Computed values

r2SCAN on r2SCAN+rVV10 geometries predicts that a surface Y atom (bonded to 5 O; 1.4 Å below the adsorbate-free surface's top heavy atom) beside the adsorbed product of the step O-H* + HfCl4 → O-HfCl3* + HCl on hydroxylated bixbyite Y2O3(111) surface with 3.1 bridging OH groups per nm² (areal coverage of 0.52 per square nanometer) (remark: the product may have lower forms) has a Q_Bader of Y (ground state) of 2.20 e and a Bader charge of Y with the core hole (hole charge included) of 2.50 e.